When Ba2I6Sr [#189] (+0.8% strain applied along the [11-20] axis) is calculated with HSE06, the lattice parameter along the a axis is 9.159 Å, the unit-cell edge length c is 5.032 Å, the calculated density is 5.075 g/cm^3, the mean nearest-neighbor separation is 3.533 Å, the d_min(Ba–first shell) is 3.495 Å and the maximum first-shell bond length around barium is 3.781 Å.
We ran PBEsol+SOC on CoPd5 [Cmmm] and found that its net magnetic moment μ is 0.61 μ_B/atom.
We ran r2SCAN on AlKSe2 [#140] (under biaxial strain of -2.4% in the (001) plane) (remark: doubtful) and found that its electron effective mass m* is 0.41 m0.
When BaGa2B2O7 [Cmcm] is calculated with SevenNet-l3i5 (machine-learned potential), the E_form is -2.36 eV/atom.